C₆Cr₂Ta₃V in #143 | LDA | DOS near EF (about ±0.4 eV): 0.490 states/eV per atom
Mn2PtPd in Pmmm, +3.6% uniaxial strain along [100] | LDA (remark: doubtful: the run may have ended in a false, metastable or unconverged electronic or spin state) | DOS near EF (about ±0.4 eV): 0.622 states/eV per atom
O₈TiV₃ in #10, pressure: 10 GPa | r2SCAN | DOS near EF (about ±0.4 eV): 0.390 states/eV per atom | spin polarisation near the Fermi level: 99.44 % | highest spin moment of any atom: 1.271 μB
TaSi7C8 in R3m | PBE (remark: doubtful) | DOS near EF (about ±0.4 eV): 0.170 states/eV per atom
C₅Ta₈ in #166 | LDA | DOS near EF (about ±0.4 eV): 0.432 states/eV per atom
ordered GeTe₀.₂₅S₀.₇₅Se in #156 | PBE | DOS near EF (about ±0.4 eV): 0.289 states/eV per atom
Ta3AlC2 in P63/mmc, +2.4% biaxial strain in the (10-10) plane | r2SCAN | DOS near EF (about ±0.4 eV): 0.186 states/eV per atom | strain energy per atom: 22.39 meV per atom | average in-plane stress (σxx + σyy)/2 (tensile > 0): 10.96 GPa
ZrMnCu2 in P4mm | PBE | DOS near EF (about ±0.4 eV): 0.868 states/eV per atom | spin polarisation near the Fermi level: -23.95 % | highest spin moment of any atom: 3.385 μB